DFT results

crystal; symmetry; functional; hole mass (harmonic mean over directions) [m_e]
ZnSiSe3; R-3; rev-vdW-DF2; 0.343
PbCdTe2; R3m; DFT (PBEsol); 0.493